Si, selenium–vacancy pair (Se_Si–V_Si), charge -1, spin 1/2, about Cs symmetry, nucleus: Se with 3 Si at 2.43 Å, part of the defect, 3.61 Å from the atom with the most spin by r2SCAN on HSE06 geometries (remark: sensitive to the k-mesh) -> net spin on the atom (in its Voronoi cell) 0.008 electrons
CuAl (space group C2/m), Cu on Al's site, site of multiplicity 4 and symmetry m, lowest such form found, cell with β = 125° by r2SCAN + dilute-defect thermodynamics with r2SCAN vibrations (remark: not checked against measurements) -> log10 of the equilibrium concentration per lattice site at 400 °C (stoichiometric crystal) -6.2, log10 of the equilibrium concentration per lattice site at 400 °C (0.2 at.% excess Al) -7.3, log10 of the equilibrium concentration per lattice site at 400 °C (0.2 at.% excess Cu) -5.1
otherwise clean Ge(001)-2×1 under −1.5% in-plane strain, reaction BH2* → BH* + H* (decomposition of an adsorbed fragment; the group's H moves to a surface Ge atom that is three or more bonds from its site, and its B atom bonds to a surface Ge atom that is two bonds from its site) at the two atoms of one dimer (Ge-BH2 and Ge-H), 2.48 nm² cell by r2SCAN+rVV10 (remark: not checked against measurements; the surface rearranged as it relaxed) -> reaction energy (to the product, at the best site found) 0.37 eV
InGaZnO4 with an amorphous structure, O atom (bonded to 2 In and 2 Zn; 2.72 Å from the defect) at an O vacancy holding one H (charge +1; as H on metal; the missing O was bonded to 3 In and 1 Zn; nearest metals Zn at 1.9 Å, In at 2.0 Å, In at 2.4 Å, In at 2.4 Å and Ga at 3.5 Å) by HSE06 on r2SCAN geometries (remark: such values missed their lab check; a learned potential made the glass) -> quadrupole coupling C_Q of ¹⁷O 2.35 MHz
interstitial H in amorphous Ga-Zn oxide (Ga:Zn = 2:1), 168-atom sample no. 6 by HSE06 + transition-state theory with r2SCAN prefactors (remark: a learned potential made the glass; the activation energy is too high, to judge by measurements) -> activation energy of the defect's diffusivity (charge +1, 100 to 400 °C) 1.30 eV, log10 of the diffusivity's Arrhenius prefactor in cm²/s (charge +1, 100 to 400 °C) -1.2
gaseous WOCl4(PMe3), name: tetrachlorooxo(trimethylphosphine)tungsten by binary-encounter-Bethe (BEB) theory on Hartree-Fock orbitals with an ωB97M-V threshold (remark: not checked against measurements; Hartree-Fock's electronic state may differ from DFT's) -> total electron-impact ionization cross section at 10 eV 0.0510 Å², total electron-impact ionization cross section at 12 eV 0.496 Å², total electron-impact ionization cross section at 15 eV 2.92 Å², total electron-impact ionization cross section at 20 eV 9.25 Å², total electron-impact ionization cross section at 30 eV 18.6 Å², total electron-impact ionization cross section at 50 eV 26.6 Å²
gas-phase dissociation HfCl3(OtBu) → HfCl3 + OtBu by r2SCAN-D4//ωB97X-D3(BJ) (remark: not checked against measurements) -> bond dissociation energy at 0 K 5.36 eV
the gas-phase ion-pair formation e⁻ + HfH(vinyl)3 → Hf(vinyl)3⁺ + H⁻ + e⁻ by CCSD(T)//ωB97X-D3(BJ) (remark: not checked against measurements) -> thermochemical threshold energy at 0 K 8.30 eV
the gas-phase dissociative ionization e⁻ + SnCpCl3 → SnCl3 + Cp⁺ + 2 e⁻ by r2SCAN-D4//ωB97X-D3(BJ) (remark: not checked against measurements) -> thermochemical threshold energy at 0 K 10.18 eV
Mn-decorated Σ13 [001](320) symmetrical tilt boundary in fcc copper, substituting for Cu, 1.45 solute atoms per nm² by PBEsol + Landauer transport (remark: the same calculation in r2SCAN missed its lab check on pure metals' clean boundaries; what a magnetic solute adds depends strongly on the functional; may not be converged) -> specific resistance of one spin channel alone (spin up) 0.252 fΩ m², specific resistance of one spin channel alone (spin down) 0.463 fΩ m²
cubic In2O3, chromium on the indium site (Cr_In), on the In site with 6 O neighbours at a mean 2.19 Å, net spin 2 μB at charge +1 and 3 μB at charge 0, in a metastable form at charge 0 by DD-r2SCAN -> transition level above valence band (+1/0) 1.69 eV, transition level below conduction band (+1/0) 1.83 eV
SrHfO3 (perovskite), (111) film at +2% biaxial strain, space group P21/c, pseudocubic axes a ≤ b ≤ c by r2SCAN+rVV10 (remark: this method missed its lab check; r2SCAN+rVV10 missed a lab check of how strain shifts anatase's soft mode) -> soft-mode frequency along a 123 cm-1, soft-mode frequency along b 123 cm-1, soft-mode frequency along c 119 cm-1, soft-mode share of the ionic permittivity along a 0.11, soft-mode share of the ionic permittivity along b 0.11, soft-mode share of the ionic permittivity along c 0.25